DFT results

r2SCAN ΔSCF gives a Ga atom (neighbours O at 1.81, 1.85 and 1.87 Å; H at 1.60 Å; nearest metal Zn at 2.84 Å; 1.6 Å from the defect) at an O vacancy holding one H (charge -1; as H on metal; the missing O was bonded to 2 In and 1 Ga; nearest metals Ga at 1.8 Å, In at 2.2 Å, Zn at 2.7 Å, Ga at 3.0 Å and In at 3.2 Å) in amorphous InGaZnO4 with a low mass density of 4.75 g cm⁻³ (remark: not checked against measurements; a learned potential made the glass; it may ionize in a larger cell; metals trap two of the electrons, and in HSE06 such forms are almost never as stable as charge +1; without the cell's charged background, about 0.2 eV higher per unit of positive charge) a Ga 2p XPS binding energy shift vs. the mean over Ga atoms in the defect-free film of 0.01 eV.